[LAK on r2SCAN geometries] low-density a-InGaZnO₄ model with ρ = 4.75 g·cm⁻³, Ga atom (bonded to 4 O; 3.70 Å from the defect) at interstitial H (charge -1; as H on metal; nearest metals Ga at 1.7 Å, Zn at 1.8 Å, Ga at 3.1 Å, In at 3.4 Å and In at 3.5 Å) (remark: such values missed their lab check; a learned potential made the glass; usually not the lowest form at this charge): ⁷¹Ga quadrupolar coupling constant C_Q = -16.3 MHz
[harmonic transition-state theory on r2SCAN+rVV10//rev-vdW-DF2] the reaction NHNH* → NHN* + H* on Mo(110) (remark: the same calculation in rev-vdW-DF2 missed its lab check on barriers): log10(k1/s⁻¹), forward step, T = 200 °C = 2.3, log10(k1/s⁻¹), forward step, T = 300 °C = 4.3, log10(k1/s⁻¹), forward step, T = 400 °C = 5.7, log10 of the reverse reaction rate per site in s⁻¹ at unit coverages and 300 °C = -1.8, log10 γ at 300 °C, γ = reaction probability per gas-surface collision = 0.0
[r2SCAN] amorphous In-Ga-Zn-O (In:Ga:Zn = 2:1:2), Zn atom (bonded to 5 O; 3.14 Å from the defect) at interstitial H (charge -1; as a hydroxyl; nearest metals Zn at 2.5 Å, In at 2.7 Å, Ga at 2.7 Å, Ga at 2.9 Å and Ga at 3.0 Å) (remark: such values missed their lab check; a learned potential made the glass; it may ionize in a larger cell; metals trap two of the electrons, and in HSE06 such forms are almost never as stable as charge +1; includes a lasting rearrangement of the glass): ⁶⁷Zn quadrupolar coupling constant C_Q = -15.5 MHz, asymmetry parameter η of the electric field gradient tensor = 0.36
[DD-r2SCAN] cubic C [Fd3̄m], substitutional Os impurity (Os_C), overall spin moment 1 μB when the defect charge is +1, 0 μB when it is 0 (remark: from an extrapolated curve; such barriers missed their lab check, and real ones can be far lower): hole capture barrier Eb (classical, CCD, initial charge state q = 0) = 1.48 eV
[scalar-relativistic CCSD(T)] pair of neutral Te and La atoms in vacuum, lowest electronic state found, classical scattering, repulsive part of the potential, vs. center-of-mass energy (remark: not checked against measurements; less sure, as one determinant describes the pair poorly): momentum transfer cross-section σmt at a collision energy of 100 eV = 6.51 Å², momentum transfer cross-section σmt at a collision energy of 300 eV = 3.99 Å², momentum transfer cross-section σmt at a collision energy of 1000 eV = 2.17 Å², momentum transfer cross-section σmt at a collision energy of 3000 eV = 1.15 Å²
[r2SCAN + T-matrix and Boltzmann transport] bixbyite In₂O₃ [Ia3̄], F substitutional on O (F_O), defects of charge +1 at 1 × 10²⁰ cm⁻³, no scattering by free electrons or holes (remark: this method missed its lab check on dopants that give free carriers; the defect's scattering is probably a little low; the change in the bonds probably reaches beyond the atoms calculated): defect contribution to the mean phonon scattering rate at 0.5 THz = 0.0036 ns⁻¹, defect contribution to the mean phonon scattering rate at 1 THz = 0.068 ns⁻¹, defect contribution to the mean phonon scattering rate at 1.5 THz = 0.41 ns⁻¹, defect contribution to the mean phonon scattering rate at 2 THz = 1.6 ns⁻¹, defect contribution to the mean phonon scattering rate at 3 THz = 11 ns⁻¹, defect contribution to the mean phonon scattering rate at 4 THz = 16 ns⁻¹
[rev-vdW-DF2//r2SCAN+rVV10] Si₀.₅Ge₀.₅(100)-(2×1):H surface (one H per dimer atom), reaction Si-H* + SiH2Cl2 → Si-SiH2Cl* + HCl (ligand exchange on a hydrogen-ended surface), surface cell area 1.22 nm² (remark: not checked against measurements; one random arrangement of the alloy): activation barrier relative to the adsorbed state = 1.72 eV, transition-state energy relative to the separated reactants = 1.45 eV, Eb,rev referenced to the adsorbed products = 1.04 eV, Ea,overall incl. desorption (largest energy increase from any state to a later one) = 1.72 eV
[B2GP-PLYP-D3(BJ)//ωB97X-D3(BJ)] gaseous CrO2HEt, name: ethylhydridodioxochromium (remark: not checked against measurements; the double hybrid and the other functionals disagree): EA (vertical) = -0.40 eV
[r2SCAN ΔSCF on r2SCAN+rVV10 geometries] bare m-HfO₂(1̄11) surface, C atom (bonded to O and 2 C, and to O of the surface) of intact adsorbed acetylacetone (enol), adsorbed at an areal density of 0.76/nm² (remark: not checked against measurements; at best metastable, as a reacted form is lower): C 1s BE relative to C coordinated to O and 2 C in acetylacetone vapor (1.25, 1.43 and 1.50 Å from the adjacent heavy atoms) = 0.57 eV, initial-state part of the C 1s shift (relative to C bonded to O and 2 C in gaseous Hacac, 1.25, 1.43 and 1.50 Å from its heavy neighbours) = 1.83 eV, final-state (screening) part of the C 1s shift (relative to C bonded to O and 2 C in gaseous Hacac, 1.25, 1.43 and 1.50 Å from its heavy neighbours) = -1.26 eV
[r2SCAN] amorphous In-Ga-Zn oxide (In:Ga:Zn = 1:4:1), Zn atom (bonded to 4 O at 1.91 to 2.03 Å), defect-free, quenched sample 1 (remark: such values missed their lab check; a learned potential made the glass): ⁶⁷Zn quadrupolar coupling constant C_Q = 26.0 MHz, asymmetry parameter η of the electric field gradient tensor = 0.43
[PBEsol on rescaled r2SCAN geometries] cubic Ir [Fm3̄m], self-supporting film (orientation (111), thickness 0.22 nm), 1 ML thick (remark: the relaxation wasn't fully converged): DOS at EF = 2.55 states/(eV atom)
[harmonic transition-state theory on optB88-vdW//rev-vdW-DF2] reaction P2* → 2 P* on Ni-terminated δ-Ni2Si(100) (axes b < a < c) (remark: the same calculation in rev-vdW-DF2 missed its lab check on barriers; the saddle has no imaginary mode on a rigid slab; the barrier may be too low, as DFT didn't follow the whole path): log10(k1/s⁻¹), forward step, T = 200 °C = 9.9, log10(k1/s⁻¹), forward step, T = 300 °C = 10.4, log10(k1/s⁻¹), forward step, T = 400 °C = 10.8